formula, space group, theory, shear modulus [GPa], modulus of elasticity [GPa]
calcium orthotellurate (Ca3TeO6), R-3, r2SCAN+rVV10, 51, 132
La2SbI2, R-3m, r2SCAN+rVV10, 12, 32
AuK5Cl4, C2/m, r2SCAN+rVV10, 10, 25
MoHfGe, Pnma, r²SCAN, 101, 258
W5Nb2, R-3m, r²SCAN, 118, 309
DyNiSn4, Cmmm, r²SCAN, 38, 98
GaMoNb2C2, P6_3/mmc, r²SCAN, 125, 314
AgAuSnTe3, P21/m, r2SCAN+rVV10, 19, 50
TiFeBiSrO6, R3, r²SCAN, 59, 151
AlMnF5, Cmcm, r2SCAN+U, 41, 109
δ′-strontium metasilicate, -, r2SCAN+rVV10, 47, 120
SnCo4Sb12, Im-3, r²SCAN, 54, 135
Mo2Fe3Si, P63/mmc, r²SCAN, 124, 312
In2Se2S, R3m, r²SCAN, 13, 34
Sc2GaTe, P63/mmc, r2SCAN+rVV10, 37, 94
CoZr3, P-3m1, r²SCAN, 27, 75